According to MACE-MPA-0 (machine-learned potential), Mg<sub>2</sub>Zn<sub>3</sub>O<sub>5</sub> (Imm2, orthorhombic) (-2% [100] uniaxial strain) has an energy relative to the unstrained cell of 2.015 meV/atom and a uniaxial stress, positive in tension of -2.641 GPa.